Simulation summary

1. hexagonal KBC (space group P63/mmc): DFT-PBEsol bulk elastic modulus 125 GPa
2. monoclinic Cu2HgPbSSe3 (space group Cm): PET-MAD-S 1.6 (machine-learned potential) bulk elastic modulus 57 GPa